ferroelectric lithium niobate in R3c, no. 161; r2SCAN; a-axis length 5.137 Å; c-axis length 13.89 Å; D_calc 4.641 g/cc; average nearest-neighbour interatomic distance 1.913 Å; average distance from Nb to its 6 nearest neighbors 2.007 Å; vs observed: a = 5.148, c = 13.863 Å (hexagonal axes), density = 4.647 g/cm³
Co3NiSi4 in R3, neutral Ni vacancy, 32-atom cell; PBE; electronic density of states near the Fermi level (within about 0.4 eV) 0.349 states/eV per atom
ZnHgTe2 in R3m; PBE; cell volume per atom 33.0 Å³ per atom
Heusler LiAg2In in Fm-3m, neutral In vacancy, 32-atom cell, from the pure elements; PBEsol; energy of formation 1.60 eV